Simulation summary

PET-OMat-S (machine-learned potential) run on La2Al in Pnma (remark: without LO-TO splitting) finished: maximum zone-center phonon frequency (no LO-TO splitting) = 216 1/cm
r²SCAN run on Hf3Mn4Al in R-3m finished: bulk modulus K = 125 GPa